Within r2SCAN+rVV10, tetragonal-phase (P4mm) PbTiO₃(001) with SrO-terminated SrRuO₃(001) top and bottom contacts shorted together (17 cation planes thick, ending in TiO2, at -1% biaxial strain, cubic perovskite SrRuO3 strained to fit the film, abrupt single-domain model) (remark: the same calculation in HSE06 missed its lab check; sensitive to spin; carriers spilled into the film in r2SCAN+rVV10, so barriers and fields reflect a pinned band edge, not the interface) is found to have an electron Schottky barrier height with polarization pointing away from the interface of 1.57 eV, an n-type Schottky barrier with polarisation pointing towards the interface of -0.24 eV, a hole barrier height for polarization directed away from the interface of 0.35 eV and a hole barrier height for polarization directed toward the interface of 2.16 eV.

a short-circuited Pt(001)/PbTiO₃(001)/Pt(001) capacitor with a tetragonal P4mm film (9 cation planes thick, ending in PbO, fcc Pt strained to fit the film, abrupt single-domain model) was studied in HSE06 band edges on the r2SCAN+rVV10 line-up (remark: this method missed its lab check; the film is so thin that its interfaces distort its middle), where its electron Schottky barrier height with polarization pointing away from the interface equals 1.72 eV, its n-type Schottky barrier with polarisation pointing towards the interface equals 1.46 eV, its hole barrier height for polarization directed away from the interface equals 1.19 eV and its hole barrier height for polarization directed toward the interface equals 1.46 eV.